DFT results

double perovskite MnNiLa$_2$O$_6$ (No. 14) by r2SCAN+U -> mean atomic volume 11.7 Å³/atom
Nd2Ni2Rh (Cmce) by r2SCAN -> mean atomic volume 19.1 Å³/atom
MgHgCd2Se4 (I-42m) by HSEsol -> mean atomic volume 27.5 Å³/atom
Ga$_2$Li$_2$GeS$_6$ (No. 43) by r2SCAN -> mean atomic volume 21.8 Å³/atom
CaRhBi intermetallic (No. 62) by PBEsol -> mean atomic volume 22.5 Å³/atom
Y$_2$Co intermetallic (No. 12) by r2SCAN -> mean atomic volume 25.0 Å³/atom
naldrettite (Pd$_2$Sb) by r2SCAN -> mean atomic volume 17.6 Å³/atom
MgAg$_4$In intermetallic (No. 12) by r2SCAN -> mean atomic volume 18.2 Å³/atom